We ran r2SCAN on In3O6B (space group Cm) and found that its cell volume per atom is 12 A^3/atom.